First-principles data

Q: What does DFT (r2SCAN) give for the (100) surface plane of monoclinic ScZr2Au6 (C2/m, No. 12) (film thickness 8.6 Å)?
A: The calculated E_gap is 0.00 eV.

Q: What does hybrid DFT (HSE06) give for the (101) surface plane of tetragonal Ti3Ir2Pt (P4/mmm, No. 123) (film thickness 11.1 Å)?
A: The calculated E_gap is 0.00 eV.